Calculated properties

[BEEF-vdW] Nb4CN3 (P2/m): density of states within about 0.2 eV of the Fermi level = 0.350 states/eV per atom
[r2SCAN] Al₂Pt₅La (I4/mmm): density of states within about 0.2 eV of the Fermi level = 0.270 states/eV per atom
[PBEsol] ZrSnNi4 (F-43m), at 2.5 GPa: density of states within about 0.2 eV of the Fermi level = 0.936 states/eV per atom
[r2SCAN] MoW₂Si (Ama2) (remark: doubtful): density of states within about 0.2 eV of the Fermi level = 0.426 states/eV per atom
[LDA] SnMn₂S₄ (Cmmm), +0.75% shear strain between [010] and [100]: density of states within about 0.2 eV of the Fermi level = 0.154 states/eV per atom, largest spin moment on one atom = 4.326 μB, energy relative to the unstrained cell = 0.131 meV/atom, shear stress = 0.313 GPa
[PBEsol] MgPd2Ga (P4/mmm): density of states within about 0.2 eV of the Fermi level = 0.394 states/eV per atom, shear modulus (Hill average) = 33.12 GPa, Young's modulus (Hill average) = 91.30 GPa, elastic constant C11 = 147.3 GPa, elastic constant C12 = 123.8 GPa, elastic constant C13 = 118.5 GPa
[PBEsol] AlCuIrMg (F-43m): density of states within about 0.2 eV of the Fermi level = 0.346 states/eV per atom, mean Fermi velocity = 8.215 10⁵ m/s, shear modulus (Hill average) = 49.02 GPa, Young's modulus (Hill average) = 132.6 GPa, elastic constant C11 = 172.0 GPa, elastic constant C12 = 138.6 GPa
[r2SCAN] ZnLaSi (P-6m2): density of states within about 0.2 eV of the Fermi level = 0.676 states/eV per atom, mean Fermi velocity = 3.395 10⁵ m/s, Drude plasma energy (mean over directions) = 3.426 eV, Drude plasma energy (in the basal plane) = 3.664 eV, Drude plasma energy (along c) = 2.892 eV, resistivity times mean free path, ρλ (mean over directions) = 18.48 10⁻¹⁶ Ω m²